DFT results

Formula; Symmetry; System; Theory; Specific surface energy [J m⁻²]
ordered Hg0.25Cd0.75O; Pmn21; (120) surface; r²SCAN; 0.8